Relaxed structures from a DFT study of the Te vacancy at the Cd core of the 30° Shockley partial in CdTe (F-43m)

They can include metastable forms and reference structures, such as a clean host or a free molecule. Learned potentials proposed many of the starting structures, and made any amorphous part.

The defect in the dipole's cell (Cd288Te287), relaxed in r2SCAN:
575
Lattice="24.8616 -22.7179 1.0841 23.4425 22.7179 -1.3517 0 0 18.5481" pbc="T T T"
Cd 33.172 11.87 -0.652
Cd 17.083 11.761 -0.561
Te 17.119 14.627 -0.554
Te 27.889 7.081 -0.462
Cd 22.49 7.996 -0.456
Cd 30.547 8.047 -0.523
Te 22.48 10.843 -0.491
Te 30.519 10.875 -0.547
Cd 25.156 11.796 -0.488
Te 25.175 14.637 -0.458
Cd 19.812 15.548 -0.469
Cd 27.853 15.606 -0.499
Cd 27.965 4.246 -0.366
Te 19.881 18.405 -0.373
Te 27.901 18.441 -0.413
Cd 22.577 19.361 -0.364
Cd 25.511 0.467 -0.159
Cd 17.448 0.379 -0.064
Cd 23.012 -3.307 0.05
Te 20.352 -4.248 0.123
Cd 31.093 -3.339 0.099
Te 36.619 -4.216 0.193
Cd 36.598 -7.088 0.313
Cd 15.046 -3.244 0.348
Te 17.765 -8.033 0.35
Cd 12.413 -7.072 0.625
Te 9.738 -8.035 0.741
Te 12.401 -4.279 0.696
Cd 39.29 -3.271 0.678
Cd 7.14 -3.284 0.856
Te 47.598 -0.502 0.858
Te 7.238 -0.451 0.969
Te 39.357 -0.406 0.985
Cd 44.952 0.422 0.963
Cd 4.607 0.498 1.095
Te 4.874 3.332 1.33
Cd 7.601 4.257 1.339
Te 7.657 7.108 1.44
Te 39.914 7.26 1.46
Cd 10.377 7.983 1.549
Te 13.12 3.177 1.613
Te 37.095 3.411 1.606
Cd 13.068 11.794 1.634
Te 15.762 7.036 1.725
Cd 34.51 8.143 1.69
Te 34.526 10.951 1.661
Cd 15.778 4.169 1.777
Te 31.896 7.085 1.787
Cd 18.442 7.974 1.81
Te 18.442 10.833 1.762
Te 26.507 10.859 1.828
Cd 21.124 11.771 1.824
Cd 29.177 11.824 1.779
Te 21.155 14.622 1.848
Te 29.184 14.655 1.812
Te 21.267 3.302 1.924
Cd 31.972 4.249 1.901
Te 23.862 7.077 1.867
Cd 26.533 8.021 1.856
Cd 23.837 15.577 1.862
Te 23.896 18.422 1.949
Cd 26.585 19.393 1.913
Te 34.647 -0.567 1.988
Cd 13.596 0.306 1.985
Te 29.321 3.287 1.952
Cd 23.935 4.236 1.958
Cd 29.516 0.456 2.149
Cd 39.5 4.615 2.064
Te 18.868 -0.484 2.25
Te 26.858 -0.49 2.168
Cd 21.505 0.475 2.16
Te 24.373 -4.253 2.374
Te 32.457 -4.303 2.424
Cd 19.007 -3.304 2.449
Cd 27.044 -3.321 2.36
Cd 35.133 -3.336 2.447
Cd 24.401 -18.456 2.481
Te 24.465 -15.616 2.533
Cd 27.164 -14.662 2.503
Te 27.172 -11.823 2.524
Cd 29.864 -10.896 2.536
Te 29.835 -8.054 2.485
Te 21.78 -8.018 2.545
Cd 24.456 -7.082 2.482
Cd 32.524 -7.147 2.541
Te 21.675 -19.438 2.568
Te 35.245 -11.868 2.613
Cd 21.826 -10.838 2.583
Te 37.939 -8.053 2.647
Te 16.371 -4.285 2.631
Cd 19.19 -14.594 2.716
Te 19.146 -11.787 2.679
Cd 16.418 -7.09 2.679
Cd 37.098 0.691 2.656
Cd 40.632 -7.151 2.845
Cd 13.761 -10.845 2.866
Te 13.754 -8.038 2.923
Te 40.698 -4.29 2.925
Cd 43.402 -3.364 3.031
Cd 11.125 -3.279 3.042
Cd 8.411 -7.079 3.068
Te 8.442 -4.261 3.155
Te 43.589 -0.512 3.239
Te 11.19 -0.476 3.33
Cd 40.883 0.323 3.299
Cd 8.583 0.533 3.268
Te 3.274 -0.481 3.403
Cd 0.629 0.466 3.463
Te 41.179 3.21 3.723
Te 8.951 3.343 3.663
Cd 38.543 8.181 3.829
Cd 11.723 4.177 3.861
Te 11.702 7.044 3.89
Cd 35.895 4.372 4.027
Te 35.896 7.195 3.961
Cd 14.399 7.953 4.04
Te 14.406 10.827 3.964
Cd 33.175 11.877 3.995
Te 17.212 3.282 4.137
Te 19.818 7.068 4.141
Cd 30.551 8.043 4.109
Te 22.48 10.848 4.144
Te 30.524 10.874 4.089
Cd 17.09 11.758 4.077
Cd 25.157 11.798 4.147
Te 17.12 14.617 4.078
Cd 27.854 15.606 4.136
Te 33.315 3.24 4.188
Cd 19.882 4.221 4.232
Te 27.891 7.08 4.174
Cd 22.495 8.002 4.181
Te 25.175 14.639 4.175
Cd 19.807 15.552 4.166
Te 27.901 18.441 4.219
Te 25.309 3.3 4.285
Cd 27.97 4.244 4.265
Te 19.877 18.405 4.257
Cd 22.569 19.365 4.275
Cd 33.528 0.369 4.428
Te 14.904 -0.505 4.496
Te 22.864 -0.477 4.489
Te 30.843 -0.509 4.485
Cd 25.514 0.471 4.475
Cd 17.523 0.473 4.572
Cd 28.421 -18.439 4.737
Te 28.405 -4.269 4.688
Cd 23.023 -3.303 4.69
Cd 31.084 -3.335 4.721
Te 25.718 -19.413 4.772
Te 28.493 -15.598 4.818
Cd 31.199 -14.667 4.847
Cd 25.84 -10.865 4.843
Te 25.803 -8.033 4.802
Cd 28.485 -7.104 4.798
Te 20.367 -4.252 4.768
Te 36.628 -4.171 4.795
Cd 20.357 -18.403 4.9
Cd 23.181 -14.637 4.868
Te 23.155 -11.811 4.891
Te 31.219 -11.817 4.857
Cd 33.923 -10.908 4.933
Te 33.923 -8.044 4.863
Cd 20.434 -7.071 4.87
Cd 36.595 -7.041 4.937
Cd 15.027 -3.28 4.948
Te 20.488 -15.595 4.986
Cd 17.805 -10.842 5.016
Te 17.773 -8.032 4.992
Te 15.118 -11.743 5.188
Cd 12.419 -7.087 5.263
Cd 39.355 -3.375 5.266
Cd 37.32 0.703 5.318
Te 9.737 -8.028 5.382
Te 12.397 -4.282 5.355
Cd 7.142 -3.291 5.484
Te 47.594 -0.505 5.502
Te 7.254 -0.457 5.591
Cd 44.942 0.448 5.57
Cd 4.621 0.499 5.726
Te 39.815 -0.598 5.752
Cd 12.497 0.301 5.83
Te 4.887 3.332 5.963
Cd 7.617 4.25 5.994
Cd 39.887 4.325 6.048
Te 7.663 7.103 6.083
Te 39.931 7.15 6.072
Te 13.035 3.166 6.179
Cd 10.387 7.961 6.23
Te 37.256 3.413 6.313
Cd 34.537 8.12 6.283
Te 34.53 10.934 6.298
Cd 13.061 11.798 6.265
Cd 15.745 4.074 6.432
Te 15.738 6.969 6.365
Te 31.908 7.086 6.416
Cd 18.409 7.943 6.448
Te 18.434 10.805 6.399
Cd 29.177 11.821 6.411
Te 29.18 14.651 6.448
Cd 31.977 4.249 6.47
Te 23.864 7.079 6.504
Cd 26.535 8.023 6.49
Te 26.506 10.86 6.463
Cd 21.113 11.758 6.459
Te 21.151 14.611 6.479
Cd 23.833 15.571 6.496
Cd 26.587 19.393 6.547
Te 21.274 3.304 6.567
Te 29.323 3.295 6.591
Cd 23.941 4.24 6.593
Te 23.9 18.416 6.581
Te 35.027 -0.418 6.746
Te 26.853 -0.489 6.809
Cd 21.515 0.475 6.794
Cd 29.503 0.464 6.779
Te 18.878 -0.475 6.882
Te 24.377 -4.252 7.016
Te 32.507 -4.249 7.041
Cd 27.049 -3.32 6.997
Cd 35.172 -3.237 7.044
Cd 24.395 -18.443 7.088
Cd 27.173 -14.648 7.141
Te 29.859 -8.026 7.119
Cd 24.456 -7.082 7.119
Cd 18.991 -3.3 7.071
Te 21.713 -19.43 7.152
Te 24.484 -15.608 7.176
Te 27.183 -11.809 7.158
Cd 29.873 -10.871 7.168
Cd 21.826 -10.846 7.216
Te 21.783 -8.024 7.186
Cd 32.548 -7.1 7.161
Cd 19.15 -14.605 7.305
Te 35.246 -11.883 7.262
Te 19.15 -11.793 7.321
Te 37.935 -8.051 7.268
Cd 16.417 -7.073 7.308
Te 16.357 -4.271 7.262
Cd 13.757 -10.835 7.529
Cd 40.642 -7.198 7.495
Te 13.755 -8.03 7.572
Te 40.711 -4.346 7.582
Cd 8.406 -7.081 7.713
Cd 43.401 -3.39 7.669
Cd 11.085 -3.22 7.67
Te 8.427 -4.266 7.794
Te 43.702 -0.547 7.922
Cd 8.648 0.427 7.905
Te 3.284 -0.48 8.033
Cd 41.097 0.487 8.01
Cd 0.639 0.473 8.088
Te 11.234 -0.489 8.158
Te 8.935 3.28 8.309
Te 41.231 3.306 8.314
Cd 38.585 8.097 8.402
Cd 11.709 4.034 8.52
Te 11.71 6.948 8.543
Cd 35.899 4.393 8.582
Te 35.906 7.201 8.593
Te 14.398 10.812 8.591
Cd 33.178 11.861 8.626
Cd 14.38 7.939 8.662
Cd 30.557 8.043 8.731
Te 30.521 10.873 8.724
Cd 17.089 11.727 8.718
Te 17.132 14.585 8.726
Te 17.196 3.232 8.782
Te 33.313 3.314 8.818
Te 19.809 7.059 8.775
Te 27.893 7.088 8.811
Cd 22.484 7.998 8.812
Te 22.476 10.844 8.779
Cd 25.152 11.797 8.779
Te 25.172 14.638 8.811
Cd 19.816 15.532 8.804
Cd 27.85 15.606 8.77
Te 25.309 3.303 8.923
Cd 19.849 4.208 8.859
Cd 27.968 4.254 8.894
Te 19.893 18.385 8.893
Te 27.901 18.441 8.856
Cd 22.584 19.353 8.911
Te 14.858 -0.556 8.96
Cd 33.52 0.482 8.961
Te 22.858 -0.476 9.13
Te 30.885 -0.499 9.096
Cd 25.507 0.473 9.113
Cd 17.441 0.379 9.207
Te 28.428 -4.255 9.322
Cd 23.014 -3.304 9.325
Cd 31.111 -3.334 9.338
Te 25.72 -19.407 9.39
Cd 28.42 -18.442 9.365
Te 25.814 -8.025 9.437
Cd 28.496 -7.094 9.43
Te 20.355 -4.247 9.398
Te 36.603 -4.199 9.416
Cd 20.452 -18.434 9.49
Te 28.498 -15.598 9.453
Cd 31.197 -14.659 9.479
Cd 23.168 -14.634 9.496
Te 23.166 -11.807 9.525
Te 31.216 -11.809 9.49
Cd 25.849 -10.859 9.477
Te 33.914 -8.031 9.494
Cd 20.429 -7.067 9.503
Te 20.49 -15.606 9.585
Cd 33.915 -10.892 9.561
Cd 17.793 -10.839 9.639
Te 17.765 -8.028 9.625
Cd 36.598 -7.074 9.568
Cd 15.042 -3.244 9.621
Te 15.129 -11.804 9.812
Cd 12.41 -7.07 9.905
Cd 39.307 -3.427 9.869
Te 9.738 -8.041 10.018
Te 12.398 -4.277 9.972
Cd 7.139 -3.281 10.127
Te 39.593 -0.544 10.228
Te 47.653 -0.518 10.157
Te 7.241 -0.45 10.242
Cd 45.025 0.455 10.223
Cd 4.609 0.499 10.365
Te 4.884 3.333 10.597
Cd 7.608 4.257 10.609
Cd 39.965 4.347 10.608
Te 7.659 7.109 10.713
Te 39.933 7.157 10.724
Cd 37.219 0.749 10.783
Cd 10.379 7.982 10.821
Te 13.118 3.177 10.888
Te 37.27 3.505 10.944
Cd 34.549 8.113 10.917
Te 34.535 10.926 10.935
Cd 13.07 11.786 10.899
Te 15.761 7.036 11
Cd 29.171 11.829 11.041
Cd 15.776 4.169 11.051
Cd 31.956 4.285 11.109
Te 23.854 7.082 11.137
Te 31.909 7.111 11.058
Cd 18.441 7.97 11.091
Cd 26.522 8.03 11.117
Te 18.442 10.828 11.052
Te 26.501 10.866 11.098
Cd 21.125 11.763 11.1
Te 21.159 14.613 11.125
Te 29.18 14.659 11.082
Cd 23.842 15.567 11.138
Te 21.259 3.304 11.195
Te 29.321 3.299 11.222
Cd 23.924 4.242 11.221
Te 23.908 18.412 11.224
Cd 26.595 19.39 11.187
Cd 13.596 0.307 11.262
Te 26.871 -0.484 11.433
Te 34.848 -0.513 11.368
Cd 21.493 0.477 11.427
Cd 29.524 0.47 11.389
Te 18.859 -0.484 11.521
Te 24.384 -4.249 11.646
Cd 27.056 -3.316 11.629
Cd 24.435 -18.435 11.718
Te 32.492 -4.259 11.686
Cd 35.187 -3.367 11.707
Cd 19.004 -3.304 11.721
Te 21.754 -19.425 11.797
Te 24.493 -15.602 11.803
Cd 27.184 -14.645 11.774
Te 27.185 -11.807 11.796
Cd 29.876 -10.874 11.807
Cd 21.828 -10.843 11.84
Te 21.787 -8.021 11.815
Te 29.853 -8.028 11.757
Cd 24.46 -7.079 11.751
Cd 32.544 -7.116 11.805
Cd 19.157 -14.602 11.878
Te 35.245 -11.868 11.885
Te 19.15 -11.791 11.944
Te 37.939 -8.059 11.904
Cd 16.415 -7.09 11.949
Te 16.368 -4.284 11.905
Cd 13.766 -10.855 12.13
Cd 40.642 -7.192 12.114
Te 13.754 -8.047 12.199
Te 40.703 -4.325 12.184
Cd 8.407 -7.073 12.336
Cd 43.412 -3.408 12.288
Cd 11.123 -3.275 12.317
Te 8.44 -4.256 12.428
Te 43.61 -0.541 12.496
Cd 40.981 0.424 12.514
Cd 8.584 0.537 12.541
Te 11.19 -0.472 12.607
Te 3.3 -0.485 12.688
Cd 0.663 0.47 12.748
Te 8.95 3.346 12.939
Te 41.269 3.25 12.903
Cd 38.588 8.142 13.041
Cd 11.723 4.18 13.137
Te 11.704 7.047 13.164
Te 35.922 7.184 13.234
Te 14.406 10.833 13.236
Cd 33.17 11.887 13.243
Cd 35.868 4.376 13.287
Cd 14.401 7.957 13.314
Te 17.21 3.283 13.413
Te 19.817 7.068 13.421
Te 27.877 7.092 13.439
Cd 30.529 8.064 13.36
Te 22.481 10.847 13.423
Te 30.516 10.89 13.357
Cd 17.088 11.77 13.363
Cd 25.158 11.796 13.423
Te 17.117 14.635 13.374
Cd 19.816 15.538 13.442
Cd 27.856 15.605 13.412
Te 25.293 3.303 13.549
Te 33.29 3.318 13.456
Cd 19.88 4.221 13.509
Cd 27.945 4.259 13.518
Cd 22.494 8.002 13.458
Te 25.178 14.637 13.454
Te 19.892 18.397 13.523
Te 27.905 18.44 13.498
Cd 22.59 19.355 13.546
Te 30.853 -0.506 13.73
Cd 25.497 0.473 13.724
Cd 33.47 0.5 13.659
Te 14.903 -0.503 13.772
Te 22.851 -0.48 13.752
Cd 17.523 0.475 13.847
Te 25.753 -19.409 14.021
Cd 28.451 -18.435 14.01
Te 20.366 -4.255 14.038
Te 28.422 -4.256 13.961
Cd 23.023 -3.306 13.958
Cd 31.105 -3.341 13.993
Cd 20.484 -18.372 14.085
Te 28.499 -15.594 14.094
Cd 31.204 -14.667 14.121
Cd 23.199 -14.622 14.123
Te 31.215 -11.818 14.129
Cd 25.849 -10.855 14.112
Te 33.901 -8.056 14.138
Te 25.811 -8.022 14.074
Cd 20.433 -7.074 14.134
Cd 28.494 -7.095 14.07
Te 36.577 -4.245 14.085
Te 20.5 -15.572 14.187
Te 23.163 -11.798 14.158
Cd 33.918 -10.921 14.206
Cd 36.586 -7.123 14.212
Cd 15.026 -3.279 14.222
Cd 17.803 -10.845 14.266
Te 17.771 -8.036 14.262
Te 15.125 -11.778 14.447
Cd 12.418 -7.084 14.533
Cd 39.287 -3.498 14.489
Te 9.735 -8.021 14.649
Te 12.396 -4.281 14.629
Cd 39.657 4.545 14.72
Cd 7.144 -3.288 14.76
Te 39.493 -0.598 14.753
Te 47.603 -0.507 14.783
Cd 44.953 0.412 14.804
Te 7.264 -0.454 14.871
Cd 4.634 0.502 15.011
Cd 12.498 0.305 15.106
Te 4.889 3.335 15.25
Cd 7.621 4.253 15.274
Te 7.666 7.105 15.359
Te 39.952 7.199 15.382
Cd 37.184 0.714 15.543
Te 13.035 3.171 15.455
Cd 10.391 7.966 15.505
Cd 34.498 8.158 15.501
Cd 13.071 11.801 15.544
Te 37.271 3.478 15.646
Te 15.739 6.975 15.642
Te 34.523 10.961 15.554
Cd 15.746 4.078 15.709
Te 31.88 7.12 15.678
Cd 18.409 7.949 15.728
Te 18.435 10.814 15.68
Te 26.506 10.86 15.74
Cd 21.116 11.76 15.739
Cd 29.175 11.823 15.687
Te 29.181 14.653 15.724
Te 21.274 3.3 15.841
Te 29.284 3.296 15.844
Cd 31.907 4.298 15.753
Te 23.864 7.077 15.779
Cd 26.532 8.024 15.768
Te 21.154 14.614 15.762
Cd 23.838 15.569 15.775
Cd 26.591 19.393 15.825
Cd 23.939 4.237 15.87
Te 23.903 18.416 15.862
Te 34.801 -0.535 16.004
Cd 29.458 0.466 16.012
Te 26.82 -0.496 16.059
Cd 21.516 0.472 16.067
Te 18.879 -0.477 16.156
Cd 24.47 -18.438 16.331
Te 24.374 -4.254 16.286
Te 32.483 -4.263 16.335
Cd 18.991 -3.302 16.341
Cd 27.047 -3.324 16.27
Te 21.763 -19.444 16.374
Te 24.475 -15.602 16.45
Cd 27.173 -14.647 16.413
Te 27.18 -11.809 16.431
Cd 29.872 -10.878 16.443
Te 29.849 -8.033 16.395
Cd 24.455 -7.083 16.389
Cd 32.539 -7.12 16.448
Cd 35.183 -3.392 16.397
Cd 19.204 -14.587 16.484
Te 35.253 -11.878 16.536
Cd 21.828 -10.838 16.476
Te 21.779 -8.018 16.456
Te 16.357 -4.274 16.535
Te 19.146 -11.786 16.586
Te 37.947 -8.043 16.554
Cd 16.419 -7.075 16.579
Cd 13.762 -10.84 16.775
Te 13.757 -8.035 16.838
Cd 40.636 -7.124 16.773
Te 40.678 -4.23 16.869
Cd 43.438 -3.399 16.93
Cd 11.087 -3.218 16.946
Cd 8.407 -7.079 16.983
Te 8.429 -4.263 17.07
Te 43.613 -0.503 17.144
Cd 40.854 -0.42 17.209
Cd 8.654 0.43 17.186
Te 3.279 -0.478 17.31
Te 11.241 -0.487 17.436
Cd 0.64 0.484 17.37
Te 8.936 3.283 17.589
Cd 38.507 8.126 17.698
Cd 11.71 4.039 17.796
Te 11.712 6.953 17.818
Te 35.836 7.282 17.847
Cd 35.79 4.512 17.947
Cd 14.382 7.946 17.939
Te 14.4 10.822 17.872
Te 19.814 7.057 18.049
Te 17.2 3.232 18.057
Te 33.252 3.33 18.061
Cd 19.854 4.205 18.136
Te 14.865 -0.557 18.235
Te 25.307 3.297 18.198
Te 30.772 -0.516 18.339
Cd 33.38 0.51 18.266
Te 22.858 -0.479 18.404
Cd 28.414 -18.441 18.65
Te 28.41 -4.264 18.599
Te 25.701 -19.397 18.684
Cd 21.076 -18.188 18.736
Te 28.489 -15.599 18.729
Te 25.806 -8.023 18.712
Cd 28.489 -7.1 18.709
Cd 31.192 -14.664 18.753
Cd 23.197 -14.584 18.774
Te 23.165 -11.774 18.799
Te 31.213 -11.816 18.765
Cd 25.859 -10.853 18.753
Cd 33.914 -10.9 18.835
Te 33.912 -8.04 18.775
Cd 20.428 -7.067 18.777
Te 20.47 -15.505 18.861
Cd 17.797 -10.842 18.916
Te 15.123 -11.786 19.08
